Simulation summary

Task: estimate the r2SCAN+DMFT at 600 K with a fixed double counting, paramagnetic result for rhombohedral Mn$_{3}$C$_{2}$ [R$\bar{3}$c] (double counting: fixed, kelvin: 600).
Answer: paramagnet's gap by DMFT 0.0 eV and largest instantaneous local moment along one axis by DMFT 2.25 μB

Task: estimate the r2SCAN+DMFT at 600 K, paramagnetic result for inverse trirutile Cr2WO6 [P42/mnm] (double counting: following, kelvin: 600).
Answer: paramagnet's gap by DMFT 1.9 eV, paramagnet's largest lasting local moment along one axis by DMFT 2.89 μB and largest instantaneous local moment along one axis by DMFT 3.04 μB